First-principles data

Calculations on antipolar orthorhombic (Pbca) Hf0.75Zr0.25O2 with Ga on 6.25% of the cation sites and compensating vacancies on 1.56% of the O sites (stress-free, one quasi-random Hf23Zr7Ga2O63 cell) with HSE06 on r2SCAN+rVV10 geometries (remark: not checked against measurements) yield a calculated bandgap (counting any defect levels) of 5.25 eV.
Calculations on an O atom (bonded to 2 Ga and 1 Zn; 3.81 Å from the defect) at interstitial H (charge -1; as a hydroxyl; nearest metals Ga at 2.4 Å, Zn at 2.5 Å, Zn at 2.7 Å, Ga at 3.2 Å and Ga at 3.2 Å) in amorphous GaZnO_x (Ga/Zn = 2/1) with r2SCAN (remark: such values missed their lab check; a learned potential made the glass; metals trap two of the electrons) yield an oxygen-17 quadrupolar coupling C_Q of 5.01 MHz and a quadrupole asymmetry parameter η of 0.81.
Calculations on Ta–O bond cleavage in TaO(OH)₂-OTaO(OH)₂ (a cluster model of Ta₂O₅) by HF in aqueous solution (6 additional explicit water molecules, 1 M etchant, pathway in which the metal first binds the incoming group) with ωB97M-V/C-PCM//B3LYP-D4 (remark: this method missed its lab check; the metal has fewer neighbors than in many solids, so may react far more easily than its film; the metal may hold too few waters; ωB97M-V's barriers on metals are below measured ones; forms with a further bridge, which can be much lower, were left out) yield an activation free energy at 25 °C (largest rise from the reactants or any earlier minimum) of 76.1 kJ mol⁻¹ and a log₁₀(k_TST/s⁻¹) per bond (25 °C, [etchant] = 1 M) of -0.5.
Calculations on a free-standing (110) nanofilm (thickness 1.78 nm) of zirconium nitride (space group Fm3̄m, no. 225) (11-layer slab at 300 K, current in the [001] direction) with PBEsol on rescaled r2SCAN geometries (remark: not checked against measurements) yield a ballistic Landauer conductance per width of 20.4 G₀/nm, a ballistic electrical conductance divided by cross-section area of 0.892 ×10¹⁵ S/m², a ballistic conductance per area normalized to the bulk value of 0.842, an electrical conductivity normalized to the bulk value for the same constant relaxation time of 0.655 and a majority-spin fraction of the ballistic conductance of 50 %.
Calculations on the reaction SbH3(g) → SbH2* + H* (dissociative adsorption; SbH2 goes to the In atom and H to the As atom) at two bonded surface atoms (bare In and bare As) on InAs(110) surface without adsorbates (cell cross-section 1.57 nm² parallel to the surface) with transition-state theory on r2SCAN+rVV10 (remark: this method missed its lab check on barriers) yield a log10 of the gas-surface reaction rate in s⁻¹ per free site at a reactant gas pressure of 1 Torr and 400 °C of -0.6, a log10 of the gas-surface reaction rate in s⁻¹ per free site at a reactant gas pressure of 1 Torr and 550 °C of 0.1, a log10 of the gas-surface reaction rate in s⁻¹ per free site at a reactant gas pressure of 1 Torr and 700 °C of 0.6, a log10 of the rate constant in s⁻¹ from the adsorbed state at 400 °C of 5.5, a log10 of the rate constant in s⁻¹ from the adsorbed state at 550 °C of 6.8 and a log10 of the rate constant in s⁻¹ from the adsorbed state at 700 °C of 7.8.
Calculations on the reaction Si-O + CH3OH → Si-OCH3 + H-O of one molecule with one Si-O bond in organosilicate glass (SiCOH) with one methyl group to three Si (modelled as Si30C10O55H30) (at one 1.62 Å bond picked as typical, with the attacked Si bonded to 4 O, and the leaving O to 2 Si at an angle of 136° to the bond) with PBE0-D3(BJ) on r2SCAN+rVV10 geometries (remark: not checked against measurements; the glass is a bond-switching model) yield a pre-reactive complex energy relative to the separated reactants (free molecule and empty glass) of 0.06 eV.
With LAK ΔSCF on r2SCAN geometries, we obtain for an O atom (neighbours Zn at 1.95 Å (which has 4 O), Zn at 1.98 Å (4 O), In at 2.13 Å (5 O), Zn at 2.21 Å (4 O); 2.35 Å from the defect) at an O vacancy (charge +2; the missing O was bonded to 2 In and 2 Zn; nearest metals In at 2.2 Å, Zn at 2.5 Å, Zn at 2.5 Å, Zn at 2.9 Å and Zn at 3.2 Å) in amorphous In-Ga-Zn-O (In:Ga:Zn = 5:1:6) (remark: not checked against measurements; a learned potential made the glass; includes a lasting rearrangement of the glass; without the cell's charged background, about 0.2 eV higher per unit of positive charge) a ΔE_B(O 1s) with respect to the pristine-film O average of 0.91 eV.
With RPBE, we obtain for Mg impurity at the Σ5 (310)[001] symmetric tilt grain boundary in face-centered cubic Rh (one impurity atom per 0.91 nm²) (remark: only its sign in r2SCAN was checked against measurements) a change in ideal work of separation per segregant atom, Rice-Wang thermodynamic model, segregant remaining at its as-fractured site (negative if embrittling) of -0.07 eV.